Calculated properties

cubic AlOs (Pm$\bar{3}$m) by RPBE (remark: not checked against measurements) => product ρλ of resistivity and mean free path (constant mean free path) 5.69 ×10⁻¹⁶ Ω m²
monoclinic Cu$_2$Sn$_2$Sr (C2/m), r2SCAN-relaxed structure, b < c < a by PBEsol => product ρλ of resistivity and mean free path (constant mean free path, from the conductivity's mean over directions) 15.3 ×10⁻¹⁶ Ω m²
Chevrel phase LiMo$_6$Se$_8$ (R$\bar{3}$), after r2SCAN structural relaxation by LAK => product ρλ of resistivity and mean free path (constant mean free path, along a) 44.6 ×10⁻¹⁶ Ω m², product ρλ of resistivity and mean free path (constant mean free path, along c) 45.2 ×10⁻¹⁶ Ω m², product ρλ of resistivity and mean free path (constant mean free path, from the conductivity's mean over directions) 44.8 ×10⁻¹⁶ Ω m²
D022 Al$_3$Ti, Al3Ti-type structure by PBEsol (remark: not checked against measurements) => product ρλ of resistivity and mean free path (constant mean free path, along a) 14.0 ×10⁻¹⁶ Ω m², product ρλ of resistivity and mean free path (constant mean free path, along c) 15.1 ×10⁻¹⁶ Ω m², product ρλ of resistivity and mean free path (constant mean free path, averaged over directions) 14.4 ×10⁻¹⁶ Ω m²
AlB2-type TaB2 (P6/mmm) by TASK (remark: not checked against measurements) => product ρλ of resistivity and mean free path (constant mean free path, along a) 5.89 ×10⁻¹⁶ Ω m², product ρλ of resistivity and mean free path (constant mean free path, along c) 5.52 ×10⁻¹⁶ Ω m², product ρλ of resistivity and mean free path (constant mean free path, averaged over directions) 5.76 ×10⁻¹⁶ Ω m²
cubic AlAu$_2$Zr$_3$ (Fd$\bar{3}$m), after r2SCAN structural relaxation by r2SCAN with spin–orbit coupling => product ρλ of resistivity and mean free path (constant mean free path) 33.6 ×10⁻¹⁶ Ω m²
tetragonal Cu$_2$InLu$_2$ (P4/mbm), after r2SCAN structural relaxation by r2SCAN with spin–orbit coupling => product ρλ of resistivity and mean free path (constant mean free path, along a) 18.1 ×10⁻¹⁶ Ω m², product ρλ of resistivity and mean free path (constant mean free path, along c) 7.92 ×10⁻¹⁶ Ω m², product ρλ of resistivity and mean free path (constant mean free path, from the conductivity's mean over directions) 12.7 ×10⁻¹⁶ Ω m²
LuB2C2 (P4/mbm), r2SCAN structure by HSE06 => product ρλ of resistivity and mean free path (constant mean free path, along a) 15.7 ×10⁻¹⁶ Ω m², product ρλ of resistivity and mean free path (constant mean free path, along c) 13.6 ×10⁻¹⁶ Ω m², product ρλ of resistivity and mean free path (constant mean free path, from the conductivity's mean over directions) 14.9 ×10⁻¹⁶ Ω m²
tetragonal AsLaRh (I4$_1$md), after r2SCAN structural relaxation by HSE06 => product ρλ of resistivity and mean free path (constant mean free path, along a) 18.6 ×10⁻¹⁶ Ω m², product ρλ of resistivity and mean free path (constant mean free path, along c) 34.1 ×10⁻¹⁶ Ω m², product ρλ of resistivity and mean free path (constant mean free path, from the conductivity's mean over directions) 22.0 ×10⁻¹⁶ Ω m²
tetragonal Pt$_2$Si$_2$Y (P4/nmm), after r2SCAN structural relaxation by r2SCAN with spin–orbit coupling => product ρλ of resistivity and mean free path (constant mean free path, along a) 11.0 ×10⁻¹⁶ Ω m², product ρλ of resistivity and mean free path (constant mean free path, along c) 27.9 ×10⁻¹⁶ Ω m², product ρλ of resistivity and mean free path (constant mean free path, from the conductivity's mean over directions) 13.8 ×10⁻¹⁶ Ω m²
orthorhombic InNi$_2$Y$_2$ (Cmmm), r2SCAN-relaxed structure, c < a < b by r2SCAN => product ρλ of resistivity and mean free path (constant mean free path, along a) 10.2 ×10⁻¹⁶ Ω m², product ρλ of resistivity and mean free path (constant mean free path, along b) 32.4 ×10⁻¹⁶ Ω m², product ρλ of resistivity and mean free path (constant mean free path, along c) 12.6 ×10⁻¹⁶ Ω m², product ρλ of resistivity and mean free path (constant mean free path, from the conductivity's mean over directions) 14.4 ×10⁻¹⁶ Ω m²
Lu2Mo2C3 (C2/m), r2SCAN structure, axes b < c < a by r2SCAN => product ρλ of resistivity and mean free path (constant mean free path, from the conductivity's mean over directions) 25.9 ×10⁻¹⁶ Ω m²
cubic Li$_2$MgPb (Fm$\bar{3}$m), after r2SCAN structural relaxation by r2SCAN => product ρλ of resistivity and mean free path (constant mean free path) 19.2 ×10⁻¹⁶ Ω m²
orthorhombic BCoMo (Pnma), r2SCAN-relaxed structure, b < a < c by PBEsol => product ρλ of resistivity and mean free path (constant mean free path, along a) 38.2 ×10⁻¹⁶ Ω m², product ρλ of resistivity and mean free path (constant mean free path, along b) 25.7 ×10⁻¹⁶ Ω m², product ρλ of resistivity and mean free path (constant mean free path, along c) 42.1 ×10⁻¹⁶ Ω m², product ρλ of resistivity and mean free path (constant mean free path, from the conductivity's mean over directions) 33.7 ×10⁻¹⁶ Ω m²
tetragonal BaPtSn$_3$ (I4mm), after r2SCAN structural relaxation by r2SCAN => product ρλ of resistivity and mean free path (constant mean free path, along a) 19.6 ×10⁻¹⁶ Ω m², product ρλ of resistivity and mean free path (constant mean free path, along c) 25.8 ×10⁻¹⁶ Ω m², product ρλ of resistivity and mean free path (constant mean free path, from the conductivity's mean over directions) 21.3 ×10⁻¹⁶ Ω m²
hexagonal GaGeSr (P6$_3$/mmc), after r2SCAN structural relaxation by r2SCAN => product ρλ of resistivity and mean free path (constant mean free path, along a) 35.4 ×10⁻¹⁶ Ω m², product ρλ of resistivity and mean free path (constant mean free path, along c) 20.9 ×10⁻¹⁶ Ω m², product ρλ of resistivity and mean free path (constant mean free path, from the conductivity's mean over directions) 28.8 ×10⁻¹⁶ Ω m²
hexagonal close-packed Zn by PBEsol (remark: not checked against measurements) => product ρλ of resistivity and mean free path (constant mean free path, along a) 10.3 ×10⁻¹⁶ Ω m², product ρλ of resistivity and mean free path (constant mean free path, along c) 7.44 ×10⁻¹⁶ Ω m², product ρλ of resistivity and mean free path (constant mean free path, averaged over directions) 9.13 ×10⁻¹⁶ Ω m²
L21 MgNi$_2$Sn, after r2SCAN structural relaxation by LAK => product ρλ of resistivity and mean free path (constant mean free path) 8.24 ×10⁻¹⁶ Ω m²
CrB-type ZrAl (Cmcm) by LAK (remark: not checked against measurements) => product ρλ of resistivity and mean free path (constant mean free path, along a) 7.30 ×10⁻¹⁶ Ω m², product ρλ of resistivity and mean free path (constant mean free path, along b) 22.3 ×10⁻¹⁶ Ω m², product ρλ of resistivity and mean free path (constant mean free path, along c) 21.1 ×10⁻¹⁶ Ω m², product ρλ of resistivity and mean free path (constant mean free path, averaged over directions) 13.1 ×10⁻¹⁶ Ω m²
cubic Ge$_6$Ru$_7$Sc$_4$ (Im$\bar{3}$m), after r2SCAN structural relaxation by PBEsol => product ρλ of resistivity and mean free path (constant mean free path) 23.5 ×10⁻¹⁶ Ω m²
orthorhombic LaMg$_2$Ni (Cmcm), crystal structure from r2SCAN, cell edges a, c, b in order of increasing length by PBEsol => product ρλ of resistivity and mean free path (constant mean free path, along a) 12.8 ×10⁻¹⁶ Ω m², product ρλ of resistivity and mean free path (constant mean free path, along b) 33.3 ×10⁻¹⁶ Ω m², product ρλ of resistivity and mean free path (constant mean free path, along c) 19.9 ×10⁻¹⁶ Ω m², product ρλ of resistivity and mean free path (constant mean free path, from the conductivity's mean over directions) 18.9 ×10⁻¹⁶ Ω m²
tetragonal HLiPd (P4/mmm), after r2SCAN structural relaxation by LAK => product ρλ of resistivity and mean free path (constant mean free path, along a) 14.7 ×10⁻¹⁶ Ω m², product ρλ of resistivity and mean free path (constant mean free path, along c) 14.2 ×10⁻¹⁶ Ω m², product ρλ of resistivity and mean free path (constant mean free path, from the conductivity's mean over directions) 14.5 ×10⁻¹⁶ Ω m²
fluorite-type CoSi$_2$ by r2SCAN (remark: not checked against measurements) => product ρλ of resistivity and mean free path (constant mean free path) 9.33 ×10⁻¹⁶ Ω m²
tetragonal As$_2$CuLu (P4/nmm), after r2SCAN structural relaxation by PBEsol => product ρλ of resistivity and mean free path (constant mean free path, along a) 13.2 ×10⁻¹⁶ Ω m², product ρλ of resistivity and mean free path (constant mean free path, along c) 129 ×10⁻¹⁶ Ω m², product ρλ of resistivity and mean free path (constant mean free path, from the conductivity's mean over directions) 18.9 ×10⁻¹⁶ Ω m²
orthorhombic CuNi$_2$Ti (Pmmn), in the setting with a < b by RPBE (remark: not checked against measurements) => product ρλ of resistivity and mean free path (constant mean free path, along a) 9.15 ×10⁻¹⁶ Ω m², product ρλ of resistivity and mean free path (constant mean free path, along b) 10.4 ×10⁻¹⁶ Ω m², product ρλ of resistivity and mean free path (constant mean free path, along c) 21.6 ×10⁻¹⁶ Ω m², product ρλ of resistivity and mean free path (constant mean free path, averaged over directions) 11.9 ×10⁻¹⁶ Ω m²
tetragonal As$_2$HfNi$_4$ (P4$_2$/mnm), after r2SCAN structural relaxation by LAK => product ρλ of resistivity and mean free path (constant mean free path, along a) 14.1 ×10⁻¹⁶ Ω m², product ρλ of resistivity and mean free path (constant mean free path, along c) 9.45 ×10⁻¹⁶ Ω m², product ρλ of resistivity and mean free path (constant mean free path, from the conductivity's mean over directions) 12.1 ×10⁻¹⁶ Ω m²
pyrite-type CuTe$_2$, after r2SCAN structural relaxation by PBEsol => product ρλ of resistivity and mean free path (constant mean free path) 20.1 ×10⁻¹⁶ Ω m²
hexagonal NbRh$_3$ (P6$_3$/mmc), after r2SCAN structural relaxation by r2SCAN => product ρλ of resistivity and mean free path (constant mean free path, along a) 9.89 ×10⁻¹⁶ Ω m², product ρλ of resistivity and mean free path (constant mean free path, along c) 8.11 ×10⁻¹⁶ Ω m², product ρλ of resistivity and mean free path (constant mean free path, from the conductivity's mean over directions) 9.22 ×10⁻¹⁶ Ω m²
filled skutterudite LaOs$_4$P$_{12}$, after r2SCAN structural relaxation by r2SCAN with spin–orbit coupling => product ρλ of resistivity and mean free path (constant mean free path) 41.9 ×10⁻¹⁶ Ω m²
orthorhombic GeNi$_2$, r2SCAN-relaxed structure, b < a < c by r2SCAN with spin–orbit coupling => product ρλ of resistivity and mean free path (constant mean free path, along a) 11.4 ×10⁻¹⁶ Ω m², product ρλ of resistivity and mean free path (constant mean free path, along b) 12.0 ×10⁻¹⁶ Ω m², product ρλ of resistivity and mean free path (constant mean free path, along c) 13.7 ×10⁻¹⁶ Ω m², product ρλ of resistivity and mean free path (constant mean free path, from the conductivity's mean over directions) 12.3 ×10⁻¹⁶ Ω m²
rhombohedral In$_3$Te$_4$ (R$\bar{3}$m), after r2SCAN structural relaxation by HSE06 (remark: without dispersion, so weakly bound layers or chains may lie too far apart) => product ρλ of resistivity and mean free path (constant mean free path, along a) 30.7 ×10⁻¹⁶ Ω m², product ρλ of resistivity and mean free path (constant mean free path, along c) 219 ×10⁻¹⁶ Ω m², product ρλ of resistivity and mean free path (constant mean free path, from the conductivity's mean over directions) 43.1 ×10⁻¹⁶ Ω m²
ZrGeSb (P4/nmm), r2SCAN structure by r2SCAN with spin–orbit coupling => product ρλ of resistivity and mean free path (constant mean free path, along a) 14.1 ×10⁻¹⁶ Ω m², product ρλ of resistivity and mean free path (constant mean free path, along c) 59.9 ×10⁻¹⁶ Ω m², product ρλ of resistivity and mean free path (constant mean free path, from the conductivity's mean over directions) 18.9 ×10⁻¹⁶ Ω m²